Calculated properties

* tetragonal Zr2TaC3 (I4/mmm): r2SCAN colour CIELAB (L*) 67, colour CIELAB (a*) -4, colour CIELAB (b*) -3, colour CIELAB (C*) 5
* orthorhombic Nb2VRu3 (Pmma): r2SCAN colour CIELAB (L*) 83, colour CIELAB (a*) 0.00, colour CIELAB (b*) 0.00, colour CIELAB (C*) 0.00
* Mg2IrSi2 (P4/mbm): r2SCAN colour CIELAB (L*) 71, colour CIELAB (a*) 0.00, colour CIELAB (b*) -2, colour CIELAB (C*) 2
* LaNiPdSnAs (P4/nmm): r2SCAN colour CIELAB (L*) 75, colour CIELAB (a*) 2, colour CIELAB (b*) 3, colour CIELAB (C*) 4
* Ba2Ag3AuBi4 (P-4m2): r2SCAN+rVV10 colour CIELAB (L*) 75, colour CIELAB (a*) -3, colour CIELAB (b*) -2, colour CIELAB (C*) 4
* cubic TiCoIrGa (F-43m): r2SCAN colour CIELAB (L*) 74, colour CIELAB (a*) -2, colour CIELAB (b*) -6, colour CIELAB (C*) 6
* rhombohedral Y3Cu8Zn (R3m): r2SCAN colour CIELAB (L*) 79, colour CIELAB (a*) -1, colour CIELAB (b*) 5, colour CIELAB (C*) 5
* Cu2Zn (Cmcm): r2SCAN colour CIELAB (L*) 93, colour CIELAB (a*) 0.00, colour CIELAB (b*) 19, colour CIELAB (C*) 19
* tetragonal Mg8Ir (I4/mmm): r2SCAN colour CIELAB (L*) 87, colour CIELAB (a*) -1, colour CIELAB (b*) -1, colour CIELAB (C*) 1
* orthorhombic Y2NiB10 (Pbam): r2SCAN colour CIELAB (L*) 70, colour CIELAB (a*) 0.00, colour CIELAB (b*) 6, colour CIELAB (C*) 6
* BaScPd2Ga2 (P-3m1): r2SCAN colour CIELAB (L*) 75, colour CIELAB (a*) 7, colour CIELAB (b*) 1, colour CIELAB (C*) 7
* cubic TiFe2Ir (F-43m): r2SCAN colour CIELAB (L*) 79, colour CIELAB (a*) -2, colour CIELAB (b*) 2, colour CIELAB (C*) 3